According to DFT (r2SCAN), tetragonal AlRh2Sc3 (space group P4/mmm) has a ΔEf of -0.9 eV atom⁻¹.
At the DFT (r2SCAN) level, TbScGe (space group I4/mmm) shows a ΔEf of -0.8 eV atom⁻¹.
At the mBEEF level, tetragonal ordered ScAs0.375P0.125Sb0.5 (space group I4/mmm) (remark: doubtful: it includes the strain energy of another functional's geometry) shows a ΔEf of -1.2 eV atom⁻¹.
According to DFT (r2SCAN), trigonal ordered Sn0.75Si0.25O2 (space group P3) has a ΔEf of -1.8 eV atom⁻¹.